Simulation summary

PBEsol gives a (101)-oriented HfVAu4 surface [P4/mmm, No. 123] (12.8-Å-thick slab) a surface energy σ of 1.95 J/m^2. PBEsol predicts that the (110) surface of La3Ag4Sn2Ge2 [C2/m] (6.5 Å film) has a surface energy σ of 1.13 J/m^2. PET-OMat-S (machine-learned potential) predicts that a (010)-oriented Mn6Co5Ge surface [Cmmm, No. 65] (18.1-Å-thick slab) has a surface energy σ of 2.34 J/m^2. optB88-vdW predicts that the (001) surface of Y2Ge3 [Immm] (8.3 Å film) (remark: doubtful: it includes the strain energy of another functional's geometry) has a surface energy σ of 1.90 J/m^2. r2SCAN gives a (11-20)-oriented K2PdNiH6 surface [P-3m1, No. 164] (8.4-Å-thick slab) a surface energy σ of 0.38 J/m^2. LDA gives the (11-20) surface of K6O2Se [P-31m] (6.9 Å film) (remark: doubtful: it includes the strain energy of another functional's geometry) a surface energy σ of 0.33 J/m^2. r2SCAN predicts that the (010) surface of V3Mo [Immm] (12.8 Å film) has a surface energy σ of 2.78 J/m^2. PET-OMAD-S (machine-learned potential) predicts that a (010)-oriented Tl2ZrSe3 surface [P2_1/m, No. 11] (4.0-Å-thick slab) has a surface energy σ of 0.29 J/m^2. HSEsol predicts that the (10-10) surface of TiAl2 [P63/mmc] (8.8 Å film) (remark: doubtful: it includes the strain energy of another functional's geometry) has a surface energy σ of 1.77 J/m^2. HSE06 gives a (101)-oriented IrCu surface [P4/nmm, No. 129] (10.1-Å-thick slab) (remark: doubtful: it includes the strain energy of another functional's geometry) a surface energy σ of 2.41 J/m^2. PBEsol predicts that a (001)-oriented ZrTiC surface [C2/m, No. 12] (10.8-Å-thick slab) has a surface energy σ of 2.50 J/m^2. PET-OMAD-S (machine-learned potential) gives a (11-20)-oriented V4InAlC2 surface [P-6m2, No. 187] (5.9-Å-thick slab) a surface energy σ of 2.69 J/m^2. r²SCAN+D3(BJ)-ATM gives a (101)-oriented Y3CuZn2 surface [P4/mmm, No. 123] (9.9-Å-thick slab) a surface energy σ of 1.54 J/m^2. HSE06 gives the (10-10) surface of MgCuSb [P63mc] (11.2 Å film) (remark: doubtful: it includes the strain energy of another functional's geometry) a surface energy σ of 0.87 J/m^2. optB86b-vdW predicts that a (010)-oriented SiGe2N4 surface [P2_1/m, No. 11] (6.0-Å-thick slab) (remark: doubtful: it includes the strain energy of another functional's geometry) has a surface energy σ of 2.40 J/m^2. PBEsol gives a (100)-oriented V8Cr surface [I4/mmm, No. 139] (17.7-Å-thick slab) a surface energy σ of 2.73 J/m^2. r2SCAN gives a (001)-oriented CaLaSe2 surface [I4_1/amd, No. 141] (14.8-Å-thick slab) a surface energy σ of 0.51 J/m^2. HSE06 predicts that a (100)-oriented Cu2NiAsS4 surface [I-42m, No. 121] (13.0-Å-thick slab) (remark: doubtful: it includes the strain energy of another functional's geometry) has a surface energy σ of 0.27 J/m^2. r²SCAN+SOC predicts that the (100) surface of Ta3Mo [I4/mmm] (11.5 Å film) has a surface energy σ of 2.68 J/m^2. PBEsol predicts that a (010)-oriented TiTaNi2Si2 surface [Amm2, No. 38] (5.9-Å-thick slab) has a surface energy σ of 2.31 J/m^2. PBEsol predicts that a (001)-oriented Pd2Au2AgCu2 surface [C2/m, No. 12] (17.7-Å-thick slab) has a surface energy σ of 1.59 J/m^2. LDA predicts that a (110)-oriented MgTaPt2 surface [P4/mmm, No. 123] (12.1-Å-thick slab) (remark: doubtful: it includes the strain energy of another functional's geometry) has a surface energy σ of 2.29 J/m^2. r²SCAN+D3(BJ) gives a (100)-oriented SrAu2Zn2 surface [I4/mmm, No. 139] (6.3-Å-thick slab) a surface energy σ of 1.08 J/m^2. r²SCAN+SOC predicts that a (10-11)-oriented Au6Cu7 surface [R-3m, No. 166] (12.6-Å-thick slab) (remark: doubtful: it includes the strain energy of another functional's geometry) has a surface energy σ of 1.22 J/m^2. r2SCAN gives a (10-10)-oriented CoIn surface [P6/mmm, No. 191] (10.4-Å-thick slab) a surface energy σ of 1.28 J/m^2. PBEsol+U gives the (11-20) surface of PdNiF6 [R-3] (4.9 Å film) (remark: doubtful: it includes the strain energy of another functional's geometry) a surface energy σ of 0.76 J/m^2. WC gives the (001) surface of IrSiTe [P21/c] (11.6 Å film) (remark: doubtful: it includes the strain energy of another functional's geometry) a surface energy σ of 1.29 J/m^2. r2SCAN gives a (11-20)-oriented V2GaC surface [R3m, No. 160] (8.7-Å-thick slab) (remark: doubtful: it includes the strain energy of another functional's geometry) a surface energy σ of 2.79 J/m^2. vdW-DF-cx gives the (10-10) surface of Pd6Sn2Si [P-62m] (6.0 Å film) (remark: doubtful: it includes the strain energy of another functional's geometry) a surface energy σ of 1.56 J/m^2. PBEsol predicts that a (010)-oriented Y2Rh2Zn surface [C2/c, No. 15] (10.6-Å-thick slab) has a surface energy σ of 1.56 J/m^2. PBEsol gives a (11-20)-oriented SnGeSeTe surface [R3m, No. 160] (10.5-Å-thick slab) a surface energy σ of 0.39 J/m^2. r2SCAN gives a (110)-oriented Mn4CoAl5 surface [P4/mmm, No. 123] (3.9-Å-thick slab) a surface energy σ of 1.76 J/m^2.